DFT results

crystal  symmetry  system  theory  result
monoclinic PtPdNi<sub>2</sub>Si<sub>4</sub>  Pm  -  LDA  electronic DOS in a window of about ±0.2 eV centered on the Fermi energy 0.314 states/eV per atom
tetragonal Si<sub>3</sub>C  P-4m2  -  r²SCAN  electronic DOS in a window of about ±0.2 eV centered on the Fermi energy 0.079 states/eV per atom
hexagonal HfWN<sub>2</sub>  P-6m2  -  PBE  electronic DOS in a window of about ±0.2 eV centered on the Fermi energy 0.165 states/eV per atom; Fermi-surface average of v<sub>F</sub> 2.612 10⁵ m/s
trigonal Nb<sub>2</sub>VN<sub>3</sub>  P-3m1  at p = 3 GPa  r²SCAN  electronic DOS in a window of about ±0.2 eV centered on the Fermi energy 0.577 states/eV per atom